Calculated properties

- Ba2GeAs2P2 in I212121, orthorhombic: DFT (r2SCAN) G-modulus 25 GPa, Young's modulus of elasticity 62 GPa
- Ta2YO6 in Pmc21, orthorhombic: DFT (r2SCAN) G-modulus 63 GPa, Young's modulus of elasticity 169 GPa
- WLaB4 in Cmmm, orthorhombic: DFT (r2SCAN) G-modulus 168 GPa, Young's modulus of elasticity 393 GPa
- BiIr2RhTiHf2Sb2 in I-4m2, tetragonal: DFT (r2SCAN) G-modulus 66 GPa, Young's modulus of elasticity 173 GPa